Compound, Symmetry, Case, Theory, Remark, Surface energy σ [J/m2]
rhombohedral GaCdPS, R3m, (01-18)-oriented surface, r²SCAN+rVV10, -, 0.78
orthorhombic Nb2LaKO7, Amm2, (010)-oriented surface, r²SCAN+rVV10, -, 1.02
orthorhombic CuNi2Ca2, Cmce, "(041)-oriented surface, nonmagnetic calculation", r²SCAN+rVV10, -, 1.13
orthorhombic Ga4Ag4Sr3, Immm, (105)-oriented surface, r2SCAN, -, 0.76
orthorhombic Ga3Zn2Mg3, Pmmm, (112)-oriented surface, r2SCAN, -, 0.61
orthorhombic GaPdCa, Pnma, (101)-oriented surface, r2SCAN, -, 0.75
trigonal Zn2SrP2, P-3m1, (10-11)-oriented surface, r2SCAN, -, 0.48
orthorhombic InAgTi4, Cmmm, (131)-oriented surface, r2SCAN, -, 1.74
Mn2InCr3Se8, R-3m, (10-17) surface, r2SCAN, may be polar, 0.70
CuAlGeTe4, I-4, (100) surface, r2SCAN, -, 0.34
milotaite (PdSbSe), -, (210)-oriented surface, PBEsol, -, 0.77
CuAu-type BiLi, -, (100)-oriented surface, r²SCAN+rVV10, -, 0.56
tetragonal Al2Ir2La, P4/nmm, (101)-oriented surface, r2SCAN, -, 1.62
rhombohedral AlAg3, R3, (21-31)-oriented surface, r2SCAN, -, 1.17
orthorhombic AlZn2Sc3, Cmmm, (110)-oriented surface, PBEsol, -, 1.62
orthorhombic Al2CdAu5, Immm, (105)-oriented surface, r2SCAN, -, 0.80
cinnabar (HgS), -, (11-20)-oriented surface, r²SCAN+rVV10, -, 0.37
IrFeCa2O6 double perovskite, -, (11-3)-oriented surface, r2SCAN, -, 1.39
tetragonal Pd2YO4, I41/a, (211)-oriented surface, r2SCAN, -, 1.48
C54 TiSi2, Fddd, (101)-oriented surface, r2SCAN, -, 2.01
tetragonal SnZnCuAgTe4, I-4, (114)-oriented surface, r²SCAN+rVV10, -, 0.51
tetragonal PdB2O4, I-42d, (301)-oriented surface, r2SCAN, may be polar, 1.22
monoclinic SnZnCu2Te3Se, Cm, (100)-oriented surface, r²SCAN+rVV10, -, 0.50
trigonal Os2NiSr3O9, P-3m1, (10-10)-oriented surface, r2SCAN, may be polar, 1.36
cubic Sn7Co3, Im-3m, "(100)-oriented surface, nonmagnetic calculation", r2SCAN, -, 0.54
monoclinic Nb7LaO12, P21/c, (111)-oriented surface, r²SCAN+rVV10, may be polar, 1.72
NbMn2, P63/mmc, (0001) surface, r2SCAN, -, 2.60
cubic CoSbS, P213, "(210)-oriented surface, nonmagnetic calculation", r2SCAN, -, 1.02
tetragonal ZnBaSbF, P4/nmm, (102)-oriented surface, r2SCAN, -, 0.40
orthorhombic Al3Pt4Sc2, Cmce, (001)-oriented surface, r2SCAN, -, 1.70
rhombohedral Ni4Sc3Y, R-3m, "(01-18)-oriented surface, nonmagnetic calculation", r2SCAN, -, 1.32
orthorhombic Be3Co2, Cmcm, (131)-oriented surface, r2SCAN, -, 2.58